DFT results

| Compound | Case | Functional | Remark | Result |
|---|---|---|---|---|
| atomic H adsorbed on the clean GaP(110) surface | coverage of 0.80 nm⁻² | RPBE-D3//r2SCAN+rVV10 | the same calculation in r2SCAN+rVV10 missed its lab check; the gap nearly closes, so it's sensitive to the cell and method | adsorbate binding energy Eb (more negative = stronger binding) -1.66 eV; Ead referenced to 0.5 H2 0.62 eV |
| AlEt3 adsorbed on bare anatase TiO2(101) | not dissociated, surface concentration 0.86E14 cm-2 | rev-vdW-DF2//r2SCAN+rVV10 | not checked against measurements; counts from the monomer, though the vapour can be largely dimers; at best metastable, as a reacted form is lower in r2SCAN+rVV10 | adsorbate binding energy Eb (more negative = stronger binding) -1.67 eV |
| Ti(OEt)4 adsorbed on hydroxylated α-Al2O3(0001), with 15.3 bridging OH per nm² | coverage 0.73 per nm², intact | rev-vdW-DF2//r2SCAN+rVV10 | not checked against measurements; counts from the monomer, though the vapour can be largely dimers | adsorbate binding energy Eb (more negative = stronger binding) -1.38 eV |
| NH on clean Mo(110) | not dissociated, surface concentration 0.89E14 cm-2 | RPBE | the same calculation in r2SCAN+rVV10 missed its lab check | adsorbate binding energy Eb (more negative = stronger binding) -5.39 eV |
| BCl3 adsorbed on aminated monoclinic HfO2(001), with 3.8 bridging NH2 and 3.8 bridging OH per nm² | coverage 0.95 per nm², intact | RPBE-D3//r2SCAN+rVV10 | not checked against measurements; the surface is metastable, as it has a lower form | adsorbate binding energy Eb (more negative = stronger binding) -1.26 eV |
| Si(OEt)4 adsorbed on bare α-quartz SiO2(0001), closed by siloxane bridges | not dissociated, surface concentration 0.70E14 cm-2 | rev-vdW-DF2//r2SCAN+rVV10 | not checked against measurements | adsorbate binding energy Eb (more negative = stronger binding) -0.66 eV |
| SiMe3(OEt) adsorbed on Si(100)-(2×1), with one H on each dimer atom | coverage 0.85 per nm², intact | rev-vdW-DF2//r2SCAN+rVV10 | not checked against measurements | adsorbate binding energy Eb (more negative = stronger binding) -0.40 eV |
| Al(Me-amd)(CH3)2 adsorbed on Ru(0001) | Me-amd: N,N'-dimethylacetamidinate | rev-vdW-DF2 | this method missed its lab check; a bond is so stretched that an adsorbate may be little more than its pieces; some starts fell apart, so it may be short-lived | adsorption energy ΔE_ads (exothermic negative) -2.69 eV; formation energy taking Al(s), CH4(g), NH3(g) and H2(g) as the reference states 1.90 eV |
| CO2 on an isolated monolayer of MoS2 | not dissociated, surface concentration 0.72E14 cm-2 | RPBE-D3//r2SCAN+rVV10 | not checked against measurements | adsorbate binding energy Eb (more negative = stronger binding) -0.18 eV |
| HNMe2 adsorbed on hydroxylated monoclinic ZrO2(-111), with 4.5 bridging OH per nm² | coverage 0.75 per nm², intact | RPA@PBEsol//r2SCAN+rVV10 | not checked against measurements | adsorbate binding energy Eb (more negative = stronger binding) -1.25 eV |
| SiCl3N(C(CH3)(NCH(CH3)2))(CH(CH3)2) on Si-terminated CoSi2(111) | - | RPBE//rev-vdW-DF2 | the same calculation in rev-vdW-DF2 missed its lab check; a lower, chelated state may have been missed | adsorption energy ΔE_ads (exothermic negative) 0.92 eV; formation energy w.r.t. CH4(g), NH3(g), SiH4(g), HCl(g) and H2(g) 7.05 eV |
| EtSH adsorbed on 4H-SiC(0001), with one H on each top Si atom | not dissociated, surface concentration 1.02E14 cm-2 | RPBE-D3//r2SCAN+rVV10 | not checked against measurements | adsorbate binding energy Eb (more negative = stronger binding) -0.28 eV |
| AlCl3 adsorbed on β-Si3N4(0001) with 6.0 Cl and 6.0 NH per nm² | coverage 0.67 per nm², intact | RPA@PBEsol//r2SCAN+rVV10 | not checked against measurements; counts from the monomer, though the vapour can be largely dimers | adsorbate binding energy Eb (more negative = stronger binding) -0.36 eV |
| CH3I adsorbed on Si-terminated MnP-type RhSi(011) (axes b < a < c) | - | rev-vdW-DF2 | this method missed its lab check | adsorption energy ΔE_ads (exothermic negative) -0.68 eV; ΔE_form with CH4, HI and H2 gases as the energy reference -0.02 eV |
| CoCp2 adsorbed on bare Rh(111) | not dissociated, surface concentration 1.01E14 cm-2 | rev-vdW-DF2 | the same calculation in r2SCAN+rVV10 missed its lab check; the clean slab may have lower forms | adsorbate binding energy Eb (more negative = stronger binding) -1.84 eV |
| N2H4 on clean Ge(100)-p(2×2) with buckled dimers | not dissociated, surface concentration 0.78E14 cm-2 | ωB97M-V//r2SCAN+rVV10 | the same calculation in r2SCAN+rVV10 missed its lab check | adsorbate binding energy Eb (more negative = stronger binding) -1.44 eV |
| Al(CH3)3 adsorbed on the Al/Ni termination of NiAl(110) | - | r2SCAN+rVV10//rev-vdW-DF2 | the same calculation in rev-vdW-DF2 missed its lab check | adsorption energy ΔE_ads (exothermic negative) -1.08 eV; reaction energy of formation from solid aluminum, gaseous CH4 and gaseous H2 1.09 eV |
| AlMe2Cl adsorbed on bare IrO2(110) | coverage 0.83 per nm², intact | rev-vdW-DF2 | the same calculation in r2SCAN+rVV10 missed its lab check; the thin slab distorts; counts from the monomer, though the vapour can be largely dimers; at best metastable, as a reacted form is lower in r2SCAN+rVV10 | adsorbate binding energy Eb (more negative = stronger binding) -3.09 eV |
| XeF2 on clean Pt(111) | not dissociated, surface concentration 0.94E14 cm-2 | rev-vdW-DF2 | the same calculation in r2SCAN+rVV10 missed its lab check; at best metastable, as a reacted form is lower in r2SCAN+rVV10 | adsorbate binding energy Eb (more negative = stronger binding) -0.35 eV |
| C2H6/Ni(111) | - | rev-vdW-DF2 | this method missed its lab check | adsorption energy ΔE_ads (exothermic negative) -0.24 eV; formation energy relative to CH4(g) and H2(g) 0.48 eV |
| CH3CCC(CH3)O/RuAl(100) (Al-terminated) | - | rev-vdW-DF2 | this method missed its lab check | adsorption energy ΔE_ads (exothermic negative) -2.94 eV; ΔE_form with CH4, H2O and H2 gases as the energy reference 4.52 eV |
| MeNH2 adsorbed on bare TiN(100) | not dissociated, surface concentration 0.86E14 cm-2 | RPA@PBEsol//r2SCAN+rVV10 | not checked against measurements | adsorbate binding energy Eb (more negative = stronger binding) -0.97 eV |
| SiMe3(NHSiMe3) adsorbed on bare amorphous InGaZnO4 | coverage 0.86 per nm², intact | r2SCAN+rVV10 | not checked against measurements; one small patch, and a learned potential made the glass; a bond of the surface opens | adsorbate binding energy Eb (more negative = stronger binding) -2.25 eV |
| I atom adsorbed on the Al/Ir-terminated (110) surface of IrAl | - | rev-vdW-DF2 | this method missed its lab check | adsorption energy ΔE_ads (exothermic negative) -2.93 eV; formation energy relative to HI(g) and H2(g) -1.80 eV |
| HfCl4 on C(100)-(2×1):H with one H per dimer carbon | not dissociated, surface concentration 0.99E14 cm-2 | RPA@PBEsol//r2SCAN+rVV10 | not checked against measurements | adsorbate binding energy Eb (more negative = stronger binding) -0.31 eV |
| CH3/Al3Sc(111) adsorption system (Al/Sc-terminated, 16.4 Al/nm² preadsorbed) | surface cell area 1.16 nm² | r2SCAN+rVV10//rev-vdW-DF2 | the same calculation in rev-vdW-DF2 missed its lab check on clean surfaces; the surface itself rearranges | adsorption energy ΔE_ads (exothermic negative) -2.29 eV; E_ads − E_ads(clean surface), positive if weaker -0.22 eV |
| NbI4/NbSi2(10-12) (Si-terminated) | - | RPBE//rev-vdW-DF2 | the same calculation in rev-vdW-DF2 missed its lab check; the surface itself rearranges | adsorption energy ΔE_ads (exothermic negative) -2.09 eV; reaction energy of formation from solid niobium, gaseous HI and gaseous H2 -4.62 eV |
| BuPO3H2 adsorbed on bare Cu2O(111) | coverage 0.81 per nm², intact | rev-vdW-DF2//r2SCAN+rVV10 | not checked against measurements | adsorbate binding energy Eb (more negative = stronger binding) -2.19 eV |
| surface-bound SiF3CH3 on silicon-terminated C54-TiSi2(111) | - | rev-vdW-DF2 | this method missed its lab check | adsorption energy ΔE_ads (exothermic negative) -0.27 eV; E_f (vs. CH4(g), SiH4(g), HF(g), H2(g)) -4.14 eV |
| SiO adsorbed at the Ni-terminated (100) face of δ-Ni2Si, with axes b < a < c | - | optB88-vdW//rev-vdW-DF2 | the same calculation in rev-vdW-DF2 missed its lab check | adsorption energy ΔE_ads (exothermic negative) -2.33 eV; ΔE_form with H2O, SiH4 and H2 gases as the energy reference -1.10 eV |
| TiI4 on clean W(110) | not dissociated, surface concentration 0.88E14 cm-2 | r2SCAN+rVV10 in VASP | this method missed its lab check; partly dissociated, with a bond stretched by over 18%; at best metastable, as a reacted form is lower in r2SCAN+rVV10 | adsorbate binding energy Eb (more negative = stronger binding) -5.99 eV |